| compound | system | theory | remark | reaction threshold energy from thermochemistry at 0 K [eV] |
|---|---|---|---|---|
| the gas-phase dissociative ionization e⁻ + RuOBr3 → RuOBr2 + Br⁺ + 2 e⁻ | - | PBE0-D3(BJ)//ωB97X-D3(BJ) | not checked against measurements; a ground state's spin is unsure | 13.76 |
| gas-phase dissociative electron attachment e⁻ + GaMe(OMe)2 → Ga(OMe)2 + CH3⁻ | - | r2SCAN-D4//ωB97X-D3(BJ) | not checked against measurements | 3.08 |
| gas-phase reaction e + CHF3 → CHF2 + F⁺ + 2e | - | B2GP-PLYP-D3(BJ)//ωB97X-D3(BJ) | this method's mean absolute error is over its lab check's limit | 22.68 |
| gas-phase dissociative ionization e⁻ + AlMe2(CH2Ph) → AlMe(CH2Ph)⁺ (rearranged) + CH3 + 2 e⁻ | - | B2GP-PLYP-D3(BJ)//ωB97X-D3(BJ) | not checked against measurements | 9.21 |
| dissociative ionization of gaseous SnH(SiH3) to SnH⁺ + SiH3 + 2e⁻ by electron impact | - | CCSD(T)//ωB97X-D3(BJ) | not checked against measurements | 9.46 |
| the gas-phase dissociative ionization e⁻ + IrFCl → IrCl + F⁺ + 2 e⁻ | - | B2GP-PLYP-D3(BJ)//ωB97X-D3(BJ) | not checked against measurements | 21.96 |
| Cl atom elimination from VCl3(NCO) upon gas-phase electron capture to leave the VCl2(NCO)⁻ anion | - | r2SCAN-D4//ωB97X-D3(BJ) | not checked against measurements | 0.85 |
| Cl atom elimination from TiCl2(OH) upon gas-phase electron capture to leave the TiCl(OH)⁻ anion | - | PBE0-D3(BJ)//ωB97X-D3(BJ) | not checked against measurements | 3.99 |
| gas-phase ion-pair formation e⁻ + MoPhCl5 → MoPhCl4⁺ (rearranged) + Cl⁻ + e⁻ | - | r2SCAN-D4//ωB97X-D3(BJ) | not checked against measurements | 5.71 |
| gas-phase ion-pair formation e⁻ + PHMe → PMe⁺ + H⁻ + e⁻ | - | B2GP-PLYP-D3(BJ)//ωB97X-D3(BJ) | not checked against measurements | 11.43 |
| H atom elimination from Co(O)H upon gas-phase electron capture to leave the CoO⁻ anion | - | ωB97M-V//ωB97X-D3(BJ) | not checked against measurements; a ground state's spin is unsure | 0.91 |
| the gas-phase ion-pair formation e⁻ + InMe(O2CH) → InMe⁺ + O2CH⁻ + e⁻ | - | PBE0-D3(BJ)//ωB97X-D3(BJ) | not checked against measurements | 6.85 |
| gas-phase reaction e + ZnFI → ZnF + I⁺ + 2e | - | r2SCAN-D4//ωB97X-D3(BJ) | not checked against measurements | 13.61 |
| the gas-phase dissociative electron attachment e⁻ + IrOBr → IrBr⁻ + O | - | CCSD(T)//ωB97X-D3(BJ) | not checked against measurements; some of this molecule's thresholds have a large triples correction; spin-contaminated; a ground state's spin is unsure | 3.29 |
| gas-phase dissociative electron attachment e⁻ + Zn(OH)(iPr-amd) → Zn(iPr-amd)⁻ + OH | iPr-amd: N,N'-diisopropylacetamidinato | PBE0-D3(BJ)//ωB97X-D3(BJ) | not checked against measurements | 3.20 |
| gas-phase dissociative electron attachment e⁻ + SiH2(OMe) → SiH2 + OCH3⁻ | - | PBE0-D3(BJ)//ωB97X-D3(BJ) | not checked against measurements | 2.34 |
| dissociative electron capture by gaseous SiF(NH3) to give Si(NH3) + F⁻ | - | ωB97M-V//ωB97X-D3(BJ) | not checked against measurements | 2.64 |
| gas-phase dissociative electron attachment e⁻ + SbH2(NHMe) → SbH(NHMe)⁻ + H | - | CCSD(T)//ωB97X-D3(BJ) | not checked against measurements | 1.57 |
| gas-phase dissociative ionization e⁻ + WOCl4(OMe2) → WCl4(OMe2)⁺ + O + 2 e⁻ | - | PBE0-D3(BJ)//ωB97X-D3(BJ) | not checked against measurements | 13.20 |
| the gas-phase dissociative electron attachment e⁻ + AlMe(vinyl) → Al(vinyl) + CH3⁻ | - | ωB97M-V//ωB97X-D3(BJ) | not checked against measurements | 1.69 |
| the gas-phase dissociative ionization e⁻ + MeSO3H → SO2(OH) + CH3⁺ + 2 e⁻ | parent molecule: methanesulfonic acid | r2SCAN-D4//ωB97X-D3(BJ) | not checked against measurements | 13.09 |
| gas-phase reaction e + ZrF2Cl2 → ZrFCl2 + F⁺ + 2e | - | ωB97M-V//ωB97X-D3(BJ) | not checked against measurements | 23.97 |
| gas-phase ion-pair dissociation e⁻ + TaCl4Br → TaCl4⁺ + Br⁻ + e⁻ | - | PBE0-D3(BJ)//ωB97X-D3(BJ) | not checked against measurements | 6.84 |
| gas-phase ion-pair formation e⁻ + LaH(vinyl)2 → La(vinyl)2⁺ + H⁻ + e⁻ | - | r2SCAN-D4//ωB97X-D3(BJ) | not checked against measurements | 6.99 |